formula & space group & case & theory & remark & result \\
\hline
zinc dicyanamide & Pnma, orthorhombic & single C ↔ N site swap, charge: 0 & r²SCAN+rVV10 & - & defect formation energy E$_{form}$ of a closely spaced antisite pair 2.06 eV \\
defect chalcopyrite CdAl$_2$Te$_4$ & - & H in an interstitial position (H$_\text{i}$), in the growth environment that most promotes this defect & r²SCAN+rVV10 with HSE06 band edges & - & defect formation energy at mid-gap 1.73 eV \\
Cu$_3$GaAl$_2$Se$_6$ & C2, monoclinic & antisite Ga on the Cu sublattice (Ga$_\text{Cu}$), site 2a: 0 0 0 & HSE06 & further charges may be stable & (0/+2) level relative to the valence band maximum 1.14 eV; (0/+2) level's depth below the conduction band minimum 0.77 eV \\
Ag$_2$TeS$_3$ & Cc, monoclinic & Nb-on-Te substitution (Nb$_\text{Te}$) & r²SCAN with HSE06 band edges & - & ZPL position for electron capture by a center of charge +1 1.29 eV; Franck-Condon shift d$_{FC}$ for capture of an electron by a center of charge +1 0.44 eV; ⟨ħω⟩ (e⁻ capture, initial q = +1) 23 meV; Huang–Rhys factor S (lower bound, electron capture, q = +1) 19.1; classical activation energy for non-radiative electron capture by a centre of charge +1 0.41 eV; free-to-bound emission peak (radiative electron capture, initial q = +1) 0.85 eV \\